Simulation summary

methylated a-SiO2 slab modeling SiOCH, bearing 2.8 Si-CH3 groups and 1.4 OH groups per nm², reaction OH* + Hthd → thd* + H2O (Hthd = 2,2,6,6-tetramethyl-3,5-heptanedione (enol)), cell footprint 1.45 nm², gas pressure set to 10 Pa
functional: transition-state theory on rev-vdW-DF2//r²SCAN+rVV10
remark: this method missed its lab check on sticking probabilities; a higher saddle may lie on the way; one patch of a glass that a learned potential made; the slab may have a lower form
Arrhenius activation energy of the reaction from the adsorbed state (250 °C): 1.96 eV
log10 of the rate constant of the reaction from the adsorbed state in s⁻¹ (250 °C): -7.1
log10 of the reaction probability per collision (250 °C): -17.3